Within r2SCAN+rVV10, a dangling bond on oxygen bridging two aluminum atoms, with hydrogen introduced, near the interface of an amorphous Al2O3 film on a single layer of WSe2 (1.3 Å into the a-Al2O3 from interface 1) (remark: one site in one model; the defect moves or rebonds away from this site; a lower structure may be missing; not checked against measurements) is found to have a passivation reaction energy (negative if exothermic) exchanging atoms with H2 molecules (Fermi level at mid-gap of monolayer WSe2) of -0.45 eV.
C_O with added H near the a-HfO2/a-InGaZnO4 interface (1.0 Å into the a-InGaZnO4 from interface 2) was studied in r2SCAN (remark: one site in one model; includes a wider rearrangement of the stack; the passivant doesn't stay bonded at the defect; an unsure charge correction; not checked against measurements), where its passivation reaction energy (negative if exothermic) exchanging atoms with H2 molecules (Fermi level at mid-gap of amorphous InGaZnO4) equals -1.04 eV.